GaBaLiP$_2$ (I-4m2, tetragonal), (100) face, film thickness 7.9 Å by PBEsol → electron affinity χ 3.73 eV
Al$_2$GaSb$_3$ (P3m1, trigonal), (11-20) face, film thickness 8.8 Å by HSE06 → electron affinity χ 3.84 eV